Computed values

Crystal, System, Method, Remark, Result
amorphous In-Ga oxide (In:Ga = 1:1), "O atom (bonded to 1 In and 2 Ga at 1.83 to 2.13 Å), defect-free, quenched sample 1", LAK on r2SCAN geometries, such values missed their lab check; a learned potential made the glass, ¹⁷O quadrupolar coupling constant C_Q 4.09 MHz
non-crystalline In–Ga–Zn oxide with [In]:[Ga]:[Zn] = 1:1:2, "O atom (bonded to 1 In and 3 Zn; to 1 In, 1 Ga and 2 Zn without the defect; 2.35 Å from the defect) at an O vacancy (charge +2; the missing O was bonded to 1 In, 1 Ga and 2 Zn; nearest metals Zn at 1.8 Å, In at 2.3 Å, Zn at 2.5 Å, Zn at 3.0 Å and Ga at 3.1 Å)", r2SCAN, such values missed their lab check; a learned potential made the glass; includes a lasting rearrangement of the glass, ¹⁷O quadrupolar coupling constant C_Q -2.82 MHz; η (EFG) 0.33
amorphous InGaZnO4 (cooled at 3 K/ps), "O atom (bonded to 1 Ga and 2 Zn; 2.15 Å from the defect) at an O vacancy holding two H (charge +2; as one H on metal and a hydroxyl; the missing O was bonded to 2 In, 1 Ga and 1 Zn; nearest metals Ga at 1.9 Å, Zn at 2.1 Å, In at 2.3 Å, In at 2.5 Å and Zn at 3.3 Å)", r2SCAN, such values missed their lab check; a learned potential made the glass, ¹⁷O quadrupolar coupling constant C_Q 4.87 MHz; η (EFG) 0.33
amorphous form of In₂O₃, "O atom (bonded to 3 In at 2.09 to 2.22 Å), non-defective cell, melt-quench realization 1", r2SCAN, such values missed their lab check; a learned potential made the glass, ¹⁷O quadrupolar coupling constant C_Q -2.99 MHz; η (EFG) 0.27
amorphous In-Ga-Zn oxide (In:Ga:Zn = 1:3:2), "O atom (bonded to 1 In and 2 Ga; 2.55 Å from the defect) at an O vacancy holding one H (charge -1; as H on metal; the missing O was bonded to 1 In, 1 Ga and 1 Zn; nearest metals Zn at 1.5 Å, Ga at 1.6 Å, In at 2.4 Å, Ga at 3.1 Å and Zn at 3.3 Å)", HSE06 on r2SCAN geometries, "such values missed their lab check; a learned potential made the glass; the structure isn't a minimum in HSE06; metals trap two of the electrons, and in HSE06 such forms are almost never as stable as charge +1", ¹⁷O quadrupolar coupling constant C_Q 5.57 MHz
non-crystalline In–Ga–Zn oxide with [In]:[Ga]:[Zn] = 2:2:1, "O atom (bonded to 3 Ga; 3.88 Å from the defect) at interstitial H (charge +1; as a hydroxyl; nearest metals Ga at 2.4 Å, Ga at 2.4 Å, In at 2.9 Å, In at 3.1 Å and Ga at 3.1 Å)", HSE06 on r2SCAN geometries, such values missed their lab check; a learned potential made the glass, ¹⁷O quadrupolar coupling constant C_Q 6.17 MHz
amorphous gallium-zinc oxide (1:1 Ga:Zn), "O atom (bonded to 3 Ga; 2.62 Å from the defect) at an O vacancy holding one H (charge +1; as H on metal; the missing O was bonded to 3 Ga; nearest metals Ga at 1.7 Å, Ga at 2.0 Å, Ga at 2.7 Å, Zn at 3.2 Å and Zn at 3.2 Å)", r2SCAN, such values missed their lab check; a learned potential made the glass, ¹⁷O quadrupolar coupling constant C_Q 6.05 MHz; η (EFG) 0.12
amorphous gallium-zinc oxide (2:1 Ga:Zn), "O atom (bonded to 2 Ga and 2 Zn at 1.90 to 2.12 Å), non-defective cell, melt-quench realization 1", r2SCAN with semicore states, such values missed their lab check; a learned potential made the glass, ¹⁷O quadrupolar coupling constant C_Q -2.31 MHz
amorphous In-Ga oxide (In:Ga = 1:5), "O atom (bonded to 3 Ga; 3.26 Å from the defect) at an O vacancy (charge 0; the missing O was bonded to 1 In and 2 Ga; nearest metals In at 1.5 Å, Ga at 1.8 Å, Ga at 2.5 Å, Ga at 3.4 Å and Ga at 3.7 Å)", HSE06 on r2SCAN geometries, such values missed their lab check; a learned potential made the glass, ¹⁷O quadrupolar coupling constant C_Q 5.16 MHz
amorphous indium-gallium oxide (2:1 In:Ga), "O atom (bonded to 3 Ga; 2.64 Å from the defect) at an O vacancy (charge +2; the missing O was bonded to 3 In and 1 Ga; nearest metals Ga at 2.1 Å, In at 2.2 Å, In at 2.6 Å, In at 2.6 Å and Ga at 3.3 Å)", r2SCAN, such values missed their lab check; a learned potential made the glass, ¹⁷O quadrupolar coupling constant C_Q 4.79 MHz; η (EFG) 0.51
non-crystalline In–Ga–Zn oxide with [In]:[Ga]:[Zn] = 10:1:1, "O atom (bonded to 4 In; 3.34 Å from the defect) at an O vacancy holding one H (charge +1; as H on metal; the missing O was bonded to 3 In; nearest metals In at 1.9 Å, In at 2.2 Å, In at 2.8 Å, In at 3.3 Å and In at 3.6 Å)", r2SCAN, "such values missed their lab check; a learned potential made the glass; the sign means little, as η is near 1", ¹⁷O quadrupolar coupling constant C_Q -2.23 MHz; η (EFG) 0.99
amorphous In-Ga-Zn oxide (In:Ga:Zn = 3:1:2), "O atom (bonded to 3 In and 1 Zn; 2.53 Å from the defect) at interstitial H (charge -1; as a hydroxyl; nearest metals In at 2.6 Å, In at 2.7 Å, In at 3.0 Å, In at 3.0 Å and In at 3.1 Å)", LAK on r2SCAN geometries, "such values missed their lab check; a learned potential made the glass; the structure isn't a minimum in HSE06; it may ionize in a larger cell; metals trap two of the electrons, and in HSE06 such forms are almost never as stable as charge +1; includes a lasting rearrangement of the glass", ¹⁷O quadrupolar coupling constant C_Q -1.35 MHz
amorphous In-Ga-Zn oxide (In:Ga:Zn = 2:1:3), "O atom (bonded to 1 In, 1 Ga and 2 Zn; 2.93 Å from the defect) at an O vacancy holding two H (charge 0; as two H on metals; the missing O was bonded to 1 In, 1 Ga and 2 Zn; nearest metals Ga at 1.9 Å, Zn at 2.1 Å, Zn at 2.1 Å, In at 2.4 Å and Zn at 3.3 Å)", HSE06 on r2SCAN geometries, such values missed their lab check; a learned potential made the glass, ¹⁷O quadrupolar coupling constant C_Q 2.13 MHz
non-crystalline In–Ga–Zn oxide with [In]:[Ga]:[Zn] = 3:1:1, "O atom (bonded to 2 In, 1 Ga and 1 Zn at 1.98 to 2.27 Å), non-defective cell, melt-quench realization 2", r2SCAN, such values missed their lab check; a learned potential made the glass, ¹⁷O quadrupolar coupling constant C_Q 1.94 MHz; η (EFG) 0.86
amorphous indium-gallium oxide (3:1 In:Ga), "O atom (bonded to 4 In; 2.95 Å from the defect) at interstitial H (charge -1; as H on metal; nearest metals In at 1.8 Å, In at 2.1 Å, In at 3.1 Å, In at 3.5 Å and In at 3.7 Å)", HSE06 on r2SCAN geometries, "such values missed their lab check; a learned potential made the glass; usually not the lowest form at this charge; the sign means little, as η is near 1", ¹⁷O quadrupolar coupling constant C_Q 2.66 MHz
amorphous In-Ga-Zn oxide (In:Ga:Zn = 2:1:1), "O atom (bonded to 1 In, 2 Ga and 1 Zn at 1.87 to 2.32 Å), defect-free, quenched sample 7", r2SCAN, such values missed their lab check; a learned potential made the glass, ¹⁷O quadrupolar coupling constant C_Q 2.96 MHz; η (EFG) 0.68
amorphous Ga2O3, "O atom (bonded to 3 Ga; 3.95 Å from the defect) (the lower in coupling of 2 such) at an O vacancy holding one H (charge +1; as H on metal; the missing O was bonded to 4 Ga; nearest metals Ga at 1.8 Å, Ga at 2.1 Å, Ga at 2.2 Å, Ga at 2.3 Å and Ga at 3.4 Å)", LAK on r2SCAN geometries, such values missed their lab check; a learned potential made the glass, ¹⁷O quadrupolar coupling constant C_Q 5.69 MHz
amorphous In-Zn oxide (In:Zn = 1:2), "O atom (bonded to 4 In; 2.68 Å from the defect) at an O vacancy holding one H (charge -1; as H on metal; the missing O was bonded to 1 In and 2 Zn; nearest metals Zn at 1.8 Å, Zn at 2.0 Å, In at 2.2 Å, In at 3.2 Å and Zn at 3.3 Å)", HSE06 on r2SCAN geometries, "such values missed their lab check; a learned potential made the glass; it may ionize in a larger cell; metals trap two of the electrons, and in HSE06 such forms are almost never as stable as charge +1; the sign means little, as η is near 1", ¹⁷O quadrupolar coupling constant C_Q 2.48 MHz
amorphous gallium-zinc oxide (1:5 Ga:Zn), "O atom (bonded to 1 Ga and 3 Zn; 2.97 Å from the defect) at interstitial H (charge +1; as a hydroxyl; nearest metals Zn at 2.4 Å, Zn at 2.6 Å, Zn at 2.6 Å, Zn at 3.0 Å and Ga at 3.0 Å)", HSE06 on r2SCAN geometries, such values missed their lab check; a learned potential made the glass, ¹⁷O quadrupolar coupling constant C_Q -2.06 MHz